## NiClI in R3m
DFT-LDA results
G_H: 16.20 GPa
Hill Young's modulus E_H: 41.34 GPa
c11: 86.07 GPa
c12: 24.44 GPa
c13: 13.02 GPa
c33: 34.60 GPa

## CaMgRb2F6 in Fm-3m
PBE+D3 results
G_H: 34.49 GPa
Hill Young's modulus E_H: 85.94 GPa
highest zone-center phonon frequency of the computed cell: 454.0 1/cm
Poisson's ratio ν_H in the Hill approximation: 0.246
polycrystalline P-wave velocity: 5.309 km/s
polycrystalline shear wave velocity: 3.083 km/s

## Bi2Sb2SeSTe4 in Cm
PET-OMAD-S (machine-learned potential) results
G_H: 15.59 GPa
Hill Young's modulus E_H: 39.27 GPa
highest zone-center phonon frequency of the computed cell: 223.2 1/cm
BiSbSeTe2–BiSbSTe2 mixing energy (Cm endmembers as reference): -0.992 meV atom⁻¹
Poisson's ratio ν_H in the Hill approximation: 0.259
polycrystalline P-wave velocity: 2.624 km/s

## YScGa2N4 in P2/m
DFT-LDA results
G_H: 82.92 GPa
Hill Young's modulus E_H: 220.5 GPa
Poisson's ratio ν_H in the Hill approximation: 0.329
polycrystalline P-wave velocity: 7.179 km/s
polycrystalline shear wave velocity: 3.621 km/s
Debye temperature from elastic constants: 546.7 K

## IrCoGeSi in P21
DFT (PBE) results
remark: doubtful
G_H: 64.38 GPa
Hill Young's modulus E_H: 171.2 GPa
Poisson's ratio ν_H in the Hill approximation: 0.330
polycrystalline P-wave velocity: 4.764 km/s
polycrystalline shear wave velocity: 2.400 km/s
Debye temperature from elastic constants: 340.1 K

## CdInAlO4 in Imma
SevenNet-0 (machine-learned potential) results
G_H: 50.94 GPa
Hill Young's modulus E_H: 136.7 GPa
highest zone-center phonon frequency of the computed cell: 626.6 1/cm

## ordered Mg0.75Zn0.25S in Pm-3m
PBE+D3 results
G_H: 56.99 GPa
Hill Young's modulus E_H: 138.0 GPa
c11: 153.7 GPa
c12: 42.40 GPa
c44: 57.88 GPa

## In5Al2GaTe8 in C2
PET-OMat-S (machine-learned potential) results
G_H: 11.94 GPa
Hill Young's modulus E_H: 29.68 GPa
highest zone-center phonon frequency of the computed cell: 297.2 1/cm
Poisson's ratio ν_H in the Hill approximation: 0.243
polycrystalline P-wave velocity: 2.534 km/s
polycrystalline shear wave velocity: 1.476 km/s

## zinc-blende Si0.5Ge0.5
GFN1-xTB (tight binding) results
G_H: 38.97 GPa
Hill Young's modulus E_H: 99.91 GPa
c11: 114.2 GPa
c12: 57.41 GPa
c44: 48.16 GPa
Poisson's ratio ν_H in the Hill approximation: 0.282

## Zn2ZrTiO6 in C2/m
rigid-ion Morse (force field) results
G_H: 81.94 GPa
Hill Young's modulus E_H: 209.9 GPa
highest zone-center phonon frequency of the computed cell: 860.4 1/cm

## NbW2Mo2 in Fmmm
MACE-MPA-0 (machine-learned potential) results
G_H: 117.5 GPa
Hill Young's modulus E_H: 313.0 GPa
Poisson's ratio ν_H in the Hill approximation: 0.332
polycrystalline P-wave velocity: 5.938 km/s
polycrystalline shear wave velocity: 2.978 km/s
Debye temperature from elastic constants: 391.8 K

## Al2NP in R3m
DFT (PBEsol) results
G_H: 45.03 GPa
Hill Young's modulus E_H: 119.0 GPa
c11: 163.3 GPa
c12: 71.86 GPa
c13: 73.66 GPa
c33: 253.8 GPa